NiCu3Al4 (P4/mmm, no. 123) ((110) plane strained biaxially by +0.75%) was studied in GGA-PBEsol, where its V/N equals 12.7 Å^3/atom.

K2CdZnBi2 (P-6m2, no. 187) was studied in rVV10, where its V/N equals 36.1 Å^3/atom.

Within GGA-PBEsol, Ga2B3P5 (Imm2) (-1.2% uniaxial strain along [001]) is found to have a V/N of 14.5 Å^3/atom.

Within rVV10, ScGe2GaTe5 (P3m1, no. 156) is found to have a V/N of 29.6 Å^3/atom.

Within PET-OMat-S (machine-learned potential), ordered In0.5Ga0.5P (P3m1, no. 156) is found to have a V/N of 23.6 Å^3/atom.

Within GGA-PBE, Ag2PdSn (Pm, no. 6) (uniaxial [001] strain of -1%) is found to have a V/N of 18.5 Å^3/atom.

MgZn2O3 (Cm, no. 8) (uniaxial [100] strain of +1.6%) was studied in PET-OMat-S (machine-learned potential), where its V/N equals 12.4 Å^3/atom.

Within r²SCAN, CoPtCu (I4mm, no. 107) is found to have a V/N of 12.8 Å^3/atom.